* SrCd2PAs (space group P4mm): PET-OMAD-S (machine-learned potential) formation energy -0.47 eV per atom
* NaNiSe2 (space group C2/c): DFT-PBE (remark: doubtful: it includes the strain energy of another functional's geometry) formation energy -0.47 eV per atom